Simulation summary

formula, case, theory, remark, result
gas-phase reaction Hf(CH3O)(MeCp)2(CH3) + Si(OH)(NH2)3 → Hf(OSi(NH2)3)(CH3O)(MeCp)(CH3) + MeCpH, second reactant: a molecular model of a silanol on nitride; surface modeled: silicon nitride; MeCpH: 1-methylcyclopentadiene, transition-state theory with Eckart tunneling on PBE0-D3(BJ)//ωB97X-D3(BJ), not checked against measurements, log10(k_∞/cm³ molecule⁻¹ s⁻¹) at 100 °C -21.8; log10(k_∞/cm³ molecule⁻¹ s⁻¹) at 200 °C -20.8; log10(k_∞/cm³ molecule⁻¹ s⁻¹) at 300 °C -20.2; log10(k_∞/cm³ molecule⁻¹ s⁻¹) at 400 °C -19.7
reaction ZrS2(g) + e⁻ → ZrS⁻(g) + S(g), -, ωB97M-V//ωB97X-D3(BJ), not checked against measurements, thermochemical threshold E_th(0 K) 3.61 eV